First-principles data

We ran r²SCAN on orthorhombic HfIrAg (space group Cmcm, #63) and found that its incompressibility is 178 GPa.
We ran PET-MAD-S 1.6 (machine-learned potential) on hexagonal Mg3PdGa2Al3 (space group P-62m, #189) and found that its incompressibility is 69 GPa.
When Mg4Pd3Cd (space group R-3m) (on the lattice of Mg4Pd3Zn) is calculated with PET-OMat-S (machine-learned potential), the incompressibility is 97 GPa.
We ran PET-MAD-S 1.6+D3(BJ) (machine-learned potential) on cubic MgZn3Se4 (space group P-43m, #215) (constrained to the MgZn3Po4 lattice) and found that its incompressibility is 11 GPa.
When cubic Ba4Pt (space group Pm-3m, #221) is calculated with HSE06, the incompressibility is 17 GPa.
When tetragonal LaPtGe2Si (space group I4mm, #107) is calculated with r²SCAN, the incompressibility is 111 GPa.
When D022 tantalum trialuminide is calculated with PBEsol, the incompressibility is 139 GPa.
We ran PET-MAD-S 1.6+D3(BJ) (machine-learned potential) on CsK2I3 (space group P-3m1) and found that its incompressibility is 12 GPa.
We ran PET-MAD-S 1.6 (machine-learned potential) on tetragonal ZnTiGa2 (space group P4/mmm, #123) (constrained to the MgTiGa2 lattice) and found that its incompressibility is 73 GPa.
When tetragonal La3Mg4Y (space group P4/mmm, #123) is calculated with SevenNet-l3i5 (machine-learned potential), the incompressibility is 37 GPa.
When rhombohedral Al6N5Sb (space group R3, #146) is calculated with vdW-DF2, the incompressibility is 122 GPa.
We ran PET-OMat-S (machine-learned potential) on trigonal MgCd2HgSe4 (space group P3m1, #156) and found that its incompressibility is 44 GPa.
We ran MACE-MPA-0 (machine-learned potential) on monoclinic MoIrAu (space group P21/m, #11) (constrained to the MoIrNi lattice) and found that its incompressibility is 546 GPa.
We ran PBEsol on rhombohedral ScCuAl4Ge2 (space group R-3m, #166) and found that its incompressibility is 90 GPa.
When trigonal Al6Se5S (space group P3m1, #156) is calculated with rev-vdW-DF2, the incompressibility is 31 GPa.
We ran PBEsol on trigonal LaZrNbO6 (space group P-31c, #163) (constrained to the LaTiNbO6 lattice) and found that its incompressibility is 181 GPa.
When IrCo2Pd2 (space group P4/n) is calculated with MACE-MPA-0 (machine-learned potential), the incompressibility is 201 GPa.
We ran r²SCAN on CoNi (space group Pmma) (at 20 GPa) and found that its incompressibility is 313 GPa.
We ran PET-OMAD-S (machine-learned potential) on trigonal Ta2TiSi2C5 (space group P3m1, #156) (ordered, space group P3m1, 30% unlike pairs) and found that its incompressibility is 195 GPa.
We ran MACE-MPA-0 (machine-learned potential) on orthorhombic NaAgSe (space group Cmme, #67) (remark: doubtful: it relaxed to a cell whose proportions differ from the given one's by over 8%) and found that its incompressibility is 24 GPa.
We ran PET-OMat-S (machine-learned potential) on Ba2AuP (space group R3m) and found that its incompressibility is 25 GPa.
We ran PET-OMat-S (machine-learned potential) on Ni3FePt4 (space group P4/mmm) and found that its incompressibility is 180 GPa.
When orthorhombic Ca4N2Se (space group Cmcm, #63) is calculated with SevenNet-0 (machine-learned potential), the incompressibility is 60 GPa.
When monoclinic Sr2Mg2ZnHg3Si4 (space group Cm, #8) (constrained to the Sr2Mg2ZnCu3Si4 lattice) is calculated with PET-OMat-S (machine-learned potential), the incompressibility is 105 GPa.